Task: estimate the r2SCAN+D3(BJ) result for AuPS2 (Cm) (+1.6% uniaxial strain along [001]) (remark: without LO-TO splitting).
Answer: highest zone-center phonon frequency 676 cm⁻¹

Q: What does GFN1-xTB (tight binding) give for Zr<sub>2</sub>Se (P-3m1) (remark: without LO-TO splitting)?
A: The highest zone-center phonon frequency is 151 cm⁻¹.

Q: What does r2SCAN give for BiScO<sub>3</sub> (Cc) (under biaxial strain of -1.5% in the (001) plane) (remark: without LO-TO splitting)?
A: The highest zone-center phonon frequency is 672 cm⁻¹.

Task: estimate the PBEsol result for ordered Ga<sub>0.4</sub>Al<sub>0.6</sub>As<sub>0.6</sub>Sb<sub>0.4</sub> (Imm2) (remark: without LO-TO splitting).
Answer: highest zone-center phonon frequency 361 cm⁻¹

Q: What does r2SCAN give for Al<sub>2</sub>BeTe<sub>3</sub>Se (P1) (+3% [100] uniaxial strain, lateral dimensions fixed) (remark: without LO-TO splitting)?
A: The highest zone-center phonon frequency is 439 cm⁻¹.

Task: estimate the r2SCAN result for Cu8PdPt (P4/m) (on the lattice of Ir8PdPt) (remark: without LO-TO splitting).
Answer: highest zone-center phonon frequency 149 cm⁻¹

Q: What does rev-vdW-DF2 give for In<sub>2</sub>S<sub>2</sub>Se (Immm) (cell parameters taken from Sc<sub>2</sub>S<sub>2</sub>Se) (remark: without LO-TO splitting)?
A: The highest zone-center phonon frequency is 387 cm⁻¹.

Task: estimate the PBEsol result for CdZn3O4 (P-4m2) (+0.5% uniaxial strain along [001]) (remark: without LO-TO splitting).
Answer: highest zone-center phonon frequency 523 cm⁻¹